First-principles data

* aqueous species Al(C₃H₂O₄)(H₂O)₄⁺, octahedral, singlet, ligand bound by 2 carboxyl O; ligand, in any protonation state: malonate: B3LYP-D4/C-PCM with 12 explicit outer waters mean coordination bond length ⟨Al–O(carboxyl)⟩ 1.879 Å, mean Al–O(aqua) distance 1.909 Å, number of solute–outer water hydrogen bonds with the solute as donor 8, total number of HBs accepted from the outer solvating waters 3
* aqueous species Al(C₂O₄)(H₂O)₄⁺, octahedral, singlet, ligand bound by 2 carboxyl O; ligand, in any protonation state: oxalate: B3LYP-D4/C-PCM with 12 explicit outer waters mean coordination bond length ⟨Al–O(carboxyl)⟩ 1.901 Å, mean Al–O(aqua) distance 1.906 Å, number of solute–outer water hydrogen bonds with the solute as donor 8, total number of HBs accepted from the outer solvating waters 3
* [Al(C₆H₈N₃O₂)(H₂O)₃]²⁺(aq), octahedral, singlet, ligand bound by 1 amine N, 1 carboxyl O and 1 ring N, protonated at ring N; ligand, in any protonation state: L-histidinate: B3LYP-D4/C-PCM with 12 explicit outer waters mean coordination bond length ⟨Al–O(carboxyl)⟩ 1.874 Å, average Al–N(ring) bond length 1.996 Å, mean coordination bond length ⟨Al–N(amine)⟩ 2.031 Å, mean Al–O(aqua) distance 1.916 Å, number of solute–outer water hydrogen bonds with the solute as donor 8, total number of HBs accepted from the outer solvating waters 2